Computed values

Crystal & Space group & Functional & Cell volume per atom [A^3/atom] \\
\hline
Li2NdDyO2Se2 & P4mm & r2SCAN & 17.6 \\
cubic NaPuCl6 & Fm-3m & r2SCAN+U & 37.7 \\
triclinic V4O3F9 & P1 & r2SCAN+U & 12.6 \\
Ti4Ge2CO & P-3m1 & r2SCAN & 13.0 \\
hexagonal HfMnGa & P63/mmc & r2SCAN & 16.8 \\
hexagonal Ta2V3Si & P63/mmc & r2SCAN & 14.6 \\
orthorhombic YScPt2Ga4 & Amm2 & r2SCAN & 17.6 \\
tetragonal ThPu4H10 & I4/mmm & r2SCAN & 12.9 \\
Hf2IrCu & P4/mmm & r2SCAN & 17.1 \\
rhombohedral Ba4TiIr3O12 & R-3m & r2SCAN & 13.6 \\
La2Rh4In3 & Cmce & r2SCAN & 20.6 \\
Cr2GaC & R-3m & r2SCAN & 11.9 \\
tetragonal Ta5Mo4Mn & P4/mmm & r2SCAN & 16.2 \\
rhombohedral KCo2SbCl8 & R-3 & r2SCAN+U+rVV10 & 26.0 \\
tetragonal CeGdO2Br2 & P4mm & r2SCAN+rVV10 & 20.4 \\
tetragonal YZrMn4Ge4 & P4/mmm & r2SCAN & 17.2 \\
cubic CuNi4Se8 & F-43m & r2SCAN & 19.2 \\
tetragonal CsLiCoSe2 & I-4m2 & r2SCAN+rVV10 & 24.8 \\
VNiAs & Pnma & r2SCAN & 13.2 \\
Zr4Rh3Pt & Pm & r2SCAN & 18.3 \\
Pd3Cu2Ag & P4/mmm & r2SCAN & 14.2 \\
tetragonal Fe2MnAl & P4/mmm & r2SCAN & 12.8 \\
tetragonal Rb3SiH7 & P4/mbm & r2SCAN & 15.9 \\
Co2NiGa8 & Cmmm & r2SCAN & 15.6 \\
tetragonal ZrTiGa & P4/nmm & r2SCAN & 18.7 \\
trigonal CsYGeI6 & P312 & r2SCAN+rVV10 & 48.4 \\
CsAsBrF3 & P-1 & r2SCAN & 24.5 \\
Sr2SbAs2 & P4/mbm & r2SCAN+rVV10 & 27.5 \\
monoclinic Pt2AlSn & P21/m & r2SCAN & 18.0 \\
hexagonal LaAu2In & P63/mmc & r2SCAN & 23.9 \\
MnTa2Se2S4 & Cc & r2SCAN+rVV10 & 19.9 \\
trigonal LiTlCeBr6 & P-31c & r2SCAN+rVV10 & 33.6 \\